First-principles data

With r²SCAN, we obtain for TiSi2S6 (P-31m) a D_calc of 3.159 g/cc, a mean NN distance of 2.309 angstrom, a length of lattice vector a of 5.814 angstrom, a lattice constant c of 5.323 angstrom and a S-site bond length averaged over the 3 nearest neighbours of 2.343 angstrom.
With PBEsol+SOC, we obtain for FeCo3Ni2 (P2/m) a magnetization M of 1.44 μB per atom.
With r²SCAN+rVV10, we obtain for NiRhF6 (R-3) (lattice fixed to that of ZnRhF6) a magnetization M of 0.38 μB per atom.
Calculations on MgCdTeS (Cm) with r²SCAN+D3(BJ) (remark: doubtful: it includes the strain energy of another functional's geometry) yield a mixing energy relative to MgCdS2 and MgCdTe2 in the Cm structure of 10.12 meV per atom.
Calculations on ScTaMo4 (F-43m) with WC yield a computed energy gap of 0.00 eV.
Calculations on KSrBi (F-43m) with PBEsol yield a frequency of the lowest Γ-point optical mode (negative values denote imaginary frequencies) of 91.90 cm⁻¹ and a n_e − n_o of 0.000.
Calculations on Ge4SiC3 (P3m1) with GFN1-xTB (tight binding) yield a frequency of the lowest Γ-point optical mode (negative values denote imaginary frequencies) of 47.96 cm⁻¹.
With PET-OMat-S (machine-learned potential), we obtain for In2AlP2As (Cm) a θ_D^el of 313.9 K.